{"compound": "Rb3Ti3P7S25", "space_group": "#173", "method": "r2SCAN+rVV10", "elastic constant C11 [GPa]": 30.4, "elastic constant C12 [GPa]": 14.0, "elastic constant C13 [GPa]": 9.5, "elastic constant C33 [GPa]": 20.7, "elastic constant C44 [GPa]": 4.8}
{"compound": "Na3Ca2PaO6", "space_group": "#12", "method": "r2SCAN meta-GGA", "energy above the hull (EAH) [meV/atom]": 0.0, "cohesive energy (E_coh) [eV atom⁻¹]": 5.48, "mass density [g/cm^3]": 4.72, "DFT+SOC formation energy [eV atom⁻¹]": -2.925}